Compound & Space group & Functional & Result \\
\hline
K6CoS4 & P63mc & r2SCAN+rVV10 & ferroelectric switching barrier (upper bound) 77.1 meV atom⁻¹; upper bound on the polar well depth 77.1 meV atom⁻¹; energy of the nonpolar reference structure relative to the polar phase 77.1 meV atom⁻¹ \\
GaLa$_{3}$O$_{6}$ & Cmc2$_{1}$ & r2SCAN & ferroelectric switching barrier (upper bound) 231 meV atom⁻¹; upper bound on the polar well depth 231 meV atom⁻¹; upper bound on the theoretical polarization switching field 188 MV/cm; energy of the nonpolar reference structure relative to the polar phase 231 meV atom⁻¹ \\